| compound | symmetry | theory | remark | formation energy [eV atom⁻¹] |
|---|---|---|---|---|
| Rb₃Sc₃Te₄Se₂ | #12 | LDA | doubtful: it includes the strain energy of another functional's geometry | -1.36 |
| MoIrGeSi | #99 | HSE06 | - | -0.17 |
| WTi₃Si₃Ge | #6 | LDA | - | -0.43 |
| TaNb₂AlB₈ | #191 | MS-PBEl | doubtful: it includes the strain energy of another functional's geometry | -0.52 |
| silver tricyanomethanide | #46 | PET-OMat-S+D3(BJ) (machine-learned potential) | - | 0.42 |
| CuHg2AlSe4 | I-4 | r2SCAN | - | -0.51 |
| Ti₂V₂N₃ | #12 | SOGGA | - | -1.56 |
| Lu₂Ga | #139 | MACE-MPA-0 (machine-learned potential) | - | -0.41 |
| SnNi₃Ge₂ | #191 | RPA@r²SCAN | - | -0.19 |
| MnBeZn₂O₄ | #121 | r2SCAN | - | -1.99 |
| Na₂SrPbI₆ | #146 | PET-OMat-S (machine-learned potential) | - | -1.33 |
| SrAg₂GaGe | #44 | HSE06 | doubtful: it includes the strain energy of another functional's geometry | -0.31 |
| CaYPtGa | #38 | PBEsol | - | -0.80 |
| V₆Zn₂C | #139 | r2SCAN | - | -0.18 |
| Ti₂Cu₂InGa | #187 | PET-OMAD-S (machine-learned potential) | - | -0.23 |
| Si4GeSn3 | P-43m | HSE06 | - | 0.14 |